First-principles data

In4Se3S, atomically thin sheet, in-plane ε_xx = ε_yy = +1%
functional: PBE
remark: doubtful
electron affinity: 4.6 eV

Pb2SnTiO6 in P4mm
functional: MACE-MPA-0 (machine-learned potential)
lowest ω_opt(Γ) (< 0 if imaginary): 26.04 1/cm